DFT results

Formula & System & Method & Remark & Result \\
\hline
IM2 along the aqueous-phase pathway for Si–N bond breaking by the OH⁻ anion in the Si(NH2)3-NHSi(OH)3 cluster model of silicon nitride & 3 further explicit waters, etchant at 1 mol/L, associative path; at this point: adduct & ωB97M-V/SMD//B3LYP-D4 & - & Wiberg bond index of the Si–N bond to the leaving group 0.75; IAO net charge q(Si) of the central atom 1.73 e; IAO-derived partial atomic charge on the N being displaced -1.21 e; Wiberg index of the Si–O bond just formed 0.60 \\
first transition state in the aqueous cleavage of the Si-N bond of Si(NH2)F2-N(SiH3)2 (a cluster model of silicon nitride) by water & 3 further explicit waters, in pure water, associative path; at this point: Si-O forms & ωB97M-V/SMD//B3LYP-D4 & - & Wiberg bond index of the Si–N bond to the leaving group 0.78; IAO net charge q(Si) of the central atom 1.93 e; IAO-derived partial atomic charge on the N being displaced -1.34 e; Wiberg bond order (WBO) of the forming silicon–oxygen bond 0.11 \\
the fifth transition state in the aqueous cleavage of the Si-N bond of SiH2(NH2)-NHSiH3 (a cluster model of hydrogen-rich nitride or polysilazane) by water (helped by H3PO4) & 3 further explicit waters, etchant at 1 mol/L, associative path; at this point: Si-O breaks & ωB97M-V/SMD//B3LYP-D4 & - & Wiberg bond index of the Si–N bond to the leaving group 0.46; IAO net charge q(Si) of the central atom 1.25 e; IAO-derived partial atomic charge on the N being displaced -0.93 e \\
the fourth intermediate in the aqueous cleavage of the Si-N bond of Si(NH2)2F-NHSiH3 (a cluster model of silicon nitride) by water & 4 further explicit waters, in pure water, associative path; at this point: adduct & ωB97M-V/SMD//B3LYP-D4 & - & Wiberg bond index of the Si–N bond to the leaving group 0.42; IAO net charge q(Si) of the central atom 1.83 e; IAO-derived partial atomic charge on the N being displaced -0.93 e; Wiberg index of the Si–O bond just formed 0.80 \\
the third transition state in the aqueous cleavage of the Si-N bond of SiF2-NH in the ring SiF2NH(SiH2NH)2 (a cluster model of silicon nitride) by OH⁻ & 3 further explicit waters, etchant at 1 mol/L, associative path; at this point: Si-N breaks and H transfer & ωB97M-V/SMD//B3LYP-D4 & - & Wiberg bond index of the Si–N bond to the leaving group 0.32; IAO net charge q(Si) of the central atom 1.87 e; IAO-derived partial atomic charge on the N being displaced -0.97 e \\
the third transition state in the aqueous cleavage of the Si-N bond of SiCl(OH)2-NHSiH3 (a cluster model of nitride with leftover Cl) by HF & 3 further explicit waters, etchant at 1 mol/L, associative path; at this point: Si-N breaks & ωB97M-V/SMD//B3LYP-D4 & - & Wiberg bond index of the Si–N bond to the leaving group 0.22; IAO net charge q(Si) of the central atom 1.79 e; IAO-derived partial atomic charge on the N being displaced -0.97 e \\
third intermediate in the aqueous cleavage of the Si-N bond of Si(NH2)2F-NHSiH3 (a cluster model of silicon nitride) by HF2⁻ & 4 further explicit waters, etchant at 1 mol/L, associative path; at this point: adduct & ωB97M-V/SMD//B3LYP-D4 & - & Wiberg bond index of the Si–N bond to the leaving group 0.58; IAO net charge q(Si) of the central atom 1.85 e; IAO-derived partial atomic charge on the N being displaced -1.17 e \\
first transition state in the aqueous cleavage of the Si-N bond of Si(OSiH3)2(OH)-NHSiH3 (a cluster model of silicon oxynitride) by HF with H3O⁺ & 3 further explicit waters, etchant at 1 mol/L, its parts already together, associative path; at this point: Si-F forms and H transfer & ωB97M-V/SMD//B3LYP-D4 & - & Wiberg bond index of the Si–N bond to the leaving group 0.52; IAO net charge q(Si) of the central atom 1.90 e; IAO-derived partial atomic charge on the N being displaced -0.94 e; Wiberg bond order (WBO) of the forming silicon–fluorine bond 0.13 \\
second reaction intermediate for cleavage of the Si–N bond in Si(OH)$_3$-NHSiH$_3$ (silicon nitride cluster model) by OH⁻ in aqueous solution & 3 further explicit waters, etchant at 1 mol/L, associative path; at this point: adduct & ωB97M-V/SMD//B3LYP-D4 & - & Wiberg bond index of the Si–N bond to the leaving group 0.35; IAO net charge q(Si) of the central atom 1.85 e; IAO-derived partial atomic charge on the N being displaced -0.94 e \\
second intermediate in the aqueous cleavage of the Si-N bond of SiCl(OH)2-NHSiH3 (a cluster model of nitride with leftover Cl) by acid hydrolysis with H3O⁺ & 3 further explicit waters, etchant at 1 mol/L, associative path; at this point: adduct & ωB97M-V/SMD//B3LYP-D4 & - & Wiberg bond index of the Si–N bond to the leaving group 0.45; IAO net charge q(Si) of the central atom 1.75 e; IAO-derived partial atomic charge on the N being displaced -0.93 e \\
fourth intermediate in the aqueous cleavage of the Si-N bond of Si(NH2)2(OH)-NHSiH3 (a cluster model of silicon nitride) by H2F3⁻ & 3 further explicit waters, etchant at 1 mol/L, associative path; at this point: adduct & ωB97M-V/SMD//B3LYP-D4 & - & Wiberg bond index of the Si–N bond to the leaving group 0.45; IAO net charge q(Si) of the central atom 1.85 e; IAO-derived partial atomic charge on the N being displaced -0.97 e \\
the first intermediate in the aqueous cleavage of the Si-N bond of Si(NH2)3-N(CH3)2 (a cluster model of SiCN) by OH⁻ & 3 further explicit waters, etchant at 1 mol/L, associative path; at this point: adduct & ωB97M-V/SMD//B3LYP-D4 & - & Wiberg bond index of the Si–N bond to the leaving group 0.52; IAO net charge q(Si) of the central atom 1.67 e; IAO-derived partial atomic charge on the N being displaced -0.64 e; Wiberg index of the Si–O bond just formed 0.51 \\
third intermediate in the aqueous cleavage of the Si-N bond of Si(NHSiH3)2F-NHSiH3 (a cluster model of silicon nitride) by water (helped by H3PO4) & 3 further explicit waters, etchant at 1 mol/L, associative path; at this point: adduct & ωB97M-V/SMD//B3LYP-D4 & - & Wiberg bond index of the Si–N bond to the leaving group 0.47; IAO net charge q(Si) of the central atom 1.82 e; IAO-derived partial atomic charge on the N being displaced -0.94 e; Wiberg index of the Si–O bond just formed 0.64 \\
third transition state in the aqueous cleavage of the Si-N bond of Si(OSiH3)2(NH2)-NHSiH3 (a cluster model of silicon oxynitride) by HF2⁻ & 3 further explicit waters, etchant at 1 mol/L, associative path; at this point: H transfer & ωB97M-V/SMD//B3LYP-D4 & - & Wiberg bond index of the Si–N bond to the leaving group 0.51; IAO net charge q(Si) of the central atom 1.84 e; IAO-derived partial atomic charge on the N being displaced -1.04 e \\
intermediate in the aqueous cleavage of the Si-N bond of Si(OH)3-NHSiH3 (a cluster model of silicon nitride) by water (helped by H2SO4) & 3 further explicit waters, etchant at 1 mol/L, its parts already together, associative path; at this point: adduct & ωB97M-V/SMD//B3LYP-D4 & - & Wiberg bond index of the Si–N bond to the leaving group 0.44; IAO net charge q(Si) of the central atom 1.86 e; IAO-derived partial atomic charge on the N being displaced -0.93 e \\
second TS of Si-N bond scission by the H$_2$F$_3$⁻ ion in aqueous solution (SiF$_3$-N(SiH$_3$)$_2$ cluster model of silicon nitride) & 3 further explicit waters, etchant at 1 mol/L, associative path; at this point: Si-F forms and H transfer & ωB97M-V/SMD//B3LYP-D4 & - & Wiberg bond index of the Si–N bond to the leaving group 0.66; IAO net charge q(Si) of the central atom 1.96 e; IAO-derived partial atomic charge on the N being displaced -1.34 e; Wiberg bond order (WBO) of the forming silicon–fluorine bond 0.17 \\
second reaction intermediate for cleavage of the Si–N bond in Si(NH$_2$)(OH)$_2$-N(SiH$_3$)$_2$ (silicon nitride cluster model) by HF$_2$⁻ in aqueous solution & 3 further explicit waters, etchant at 1 mol/L, associative path; at this point: adduct & ωB97M-V/SMD//B3LYP-D4 & - & Wiberg bond index of the Si–N bond to the leaving group 0.59; IAO net charge q(Si) of the central atom 1.84 e; IAO-derived partial atomic charge on the N being displaced -1.32 e \\
first transition state for cleavage of the Si-N bond in the silicon nitride cluster model Si(NHSiH$_3$)$_2$F-NHSiH$_3$ by aqueous NH$_2$O⁻ & 3 further explicit waters, etchant at 1 mol/L, associative path; at this point: Si-O forms & ωB97M-V/SMD//B3LYP-D4 & the vibrations don't confirm a saddle & Wiberg bond index of the Si–N bond to the leaving group 0.80; IAO net charge q(Si) of the central atom 1.83 e; IAO-derived partial atomic charge on the N being displaced -1.19 e; Wiberg bond order (WBO) of the forming silicon–oxygen bond 0.06 \\
third transition structure along the Si–N scission pathway for the aqueous reaction of H$_2$PO$_4$⁻ with silicon nitride modeled as a Si(NH$_2$)$_3$-NHSiH$_3$ cluster & 3 further explicit waters, etchant at 1 mol/L, associative path; at this point: Si-N breaks & ωB97M-V/SMD//B3LYP-D4 & - & Wiberg bond index of the Si–N bond to the leaving group 0.12; IAO net charge q(Si) of the central atom 1.79 e; IAO-derived partial atomic charge on the N being displaced -1.00 e \\
fourth transition state in the aqueous cleavage of the Si-N bond of Si(NH2)F2-N(SiH3)2 (a cluster model of silicon nitride) by F⁻ & 3 further explicit waters, etchant at 1 mol/L, associative path; at this point: Si-N breaks and H transfer & ωB97M-V/SMD//B3LYP-D4 & - & Wiberg bond index of the Si–N bond to the leaving group 0.35; IAO net charge q(Si) of the central atom 1.89 e; IAO-derived partial atomic charge on the N being displaced -1.11 e \\
the first intermediate in the aqueous cleavage of the Si-N bond of Si(NHSiH3)3-NH2 (a cluster model of silicon nitride) by HF with H3O⁺ & 3 further explicit waters, etchant at 1 mol/L, its parts already together, associative path; at this point: adduct & ωB97M-V/SMD//B3LYP-D4 & - & Wiberg bond index of the Si–N bond to the leaving group 0.43; IAO net charge q(Si) of the central atom 1.74 e; IAO-derived partial atomic charge on the N being displaced -0.77 e; Wiberg index of the Si–F bond just formed 0.42 \\
intermediate in the aqueous cleavage of the Si-N bond of SiH-NH at a corner of the cage Si4(NH)6, whose other corners bear H (a cluster model of silicon nitride) by water & 3 further explicit waters, in pure water, associative path; at this point: adduct & ωB97M-V/SMD//B3LYP-D4 & - & Wiberg bond index of the Si–N bond to the leaving group 0.48; IAO net charge q(Si) of the central atom 1.48 e; IAO-derived partial atomic charge on the N being displaced -0.94 e; Wiberg index of the Si–O bond just formed 0.56 \\
third intermediate in the aqueous cleavage of the Si-N bond of Si(OH)3-NHSiH3 (a cluster model of silicon nitride) by water (helped by NH3) & 3 further explicit waters, etchant at 1 mol/L, associative path; at this point: adduct & ωB97M-V/SMD//B3LYP-D4 & - & Wiberg bond index of the Si–N bond to the leaving group 0.37; IAO net charge q(Si) of the central atom 1.85 e; IAO-derived partial atomic charge on the N being displaced -0.93 e \\
TS1 of Si-N scission by HF(aq) (silicon nitride modeled as the cluster Si(NH$_2$)$_2$F-NHSiH$_3$) & 4 further explicit waters, etchant at 1 mol/L, associative path; at this point: Si-F forms & ωB97M-V/SMD//B3LYP-D4 & - & Wiberg bond index of the Si–N bond to the leaving group 0.83; IAO net charge q(Si) of the central atom 1.89 e; IAO-derived partial atomic charge on the N being displaced -1.20 e; Wiberg bond order (WBO) of the forming silicon–fluorine bond 0.07 \\